First-principles data

Task: estimate the GLLB-SC result for Mg$_2$Hg$_2$SSe$_3$ in P3m1, #156.
Answer: mean electron mass 0.10 m_e

Task: estimate the rVV10 result for CS2 in P42/mnm (at 1.5 GPa).
Answer: mean electron mass 0.86 m_e

Task: estimate the r2SCAN result for SrGeTe$_2$ in P4/mmm, #123 (at the lattice parameters of CaGeTe$_2$).
Answer: mean electron mass 0.09 m_e

Q: What does PBEsol give for SnMg$_7$S$_6$Se$_2$ in P3m1, #156?
A: The mean electron mass is 1.12 m_e.

Q: What does mTASK give for C$_{14}$H$_4$S$_{12}$ in P2$_1$, #4?
A: The mean electron mass is 3.69 m_e.

Q: What does PBEsol give for huntite-type YAl$_3$B$_4$O$_{12}$ (at 8 GPa)?
A: The mean electron mass is 1.78 m_e.

Q: What does PBEsol give for Sc$_5$AgSe$_8$ in I$\bar{4}$, #82?
A: The mean electron mass is 0.74 m_e.

Task: estimate the HSE06+D3(BJ) result for C$_5$H$_{10}$CdN$_4$O$_4$S$_2$ in P2$_1$2$_1$2$_1$, #19 (remark: doubtful).
Answer: mean electron mass 4.86 m_e

Task: estimate the r2SCAN result for Zn$_4$Sn$_3$SiP$_8$ in C2, #5 ((001) in-plane biaxial strain of +2.4%) (remark: doubtful).
Answer: mean electron mass 0.25 m_e

Task: estimate the r2SCAN+rVV10 result for SiBi$_4$Se$_7$ in P$\bar{3}$m1, #164.
Answer: mean electron mass 0.18 m_e

Q: What does r2SCAN give for Sc$_2$In$_3$AlN$_6$ in P3m1, #156?
A: The mean electron mass is 0.52 m_e.

Q: What does HSE06 give for Ba2Ca2AsBiS in I4mm (on the lattice of Ba2Ca2SbBiS)?
A: The mean electron mass is 0.27 m_e.

Task: estimate the r2SCAN+SOC result for Sc$_3$Ga$_2$Al$_2$N$_7$ in R3m, #160.
Answer: mean electron mass 0.45 m_e

Task: estimate the r2SCAN result for FrK2NbO4 in I-42m (+1.5% shear strain between [110] and [001]).
Answer: mean electron mass 0.52 m_e

Task: estimate the optB88-vdW result for CH8N4O4S in P-1 (at 1 GPa) (remark: doubtful).
Answer: mean electron mass 5.39 m_e

Q: What does HSE06 give for BaPbTe2 in P4/mmm?
A: The mean electron mass is 0.16 m_e.

Q: What does PBEsol give for orthorhombic barium indium oxide?
A: The mean electron mass is 0.25 m_e.

Q: What does N12 give for In$_2$Al$_2$STe$_3$ in P3m1, #156?
A: The mean electron mass is 0.18 m_e.

Q: What does rVV10 give for Cd$_4$AtI$_7$ in Cm, #8 (remark: doubtful)?
A: The mean electron mass is 0.41 m_e.

Task: estimate the r2SCAN result for CaB$_2$Se$_4$ in Cccm, #66 (at the lattice parameters of CaB$_2$S$_4$).
Answer: mean electron mass 0.40 m_e

Task: estimate the rev-vdW-DF2 result for TCNE in P2$_1$/c, #14 ((010) in-plane biaxial strain of +1.6%, no out-of-plane cell relaxation).
Answer: mean electron mass 1.56 m_e

Task: estimate the mBJ result for Be$_2$Mg$_5$S$_4$Se$_3$ in R3m, #160.
Answer: mean electron mass 0.33 m_e

Task: estimate the HSE06 result for LaOH in F$\bar{4}$3m, #216.
Answer: mean electron mass 0.75 m_e

Q: What does r2SCAN give for ordered Sn$_{0.1}$Si$_{0.4}$Ge$_{0.5}$ in Imm2, #44?
A: The mean electron mass is 0.26 m_e.